* In3AlSb2As2 (Pmm2): LAK (remark: doubtful: it includes the strain energy of another functional's geometry) mixing energy relative to In3AlSb4 and In3AlAs4 in the Pmm2 structure 34.90 meV/atom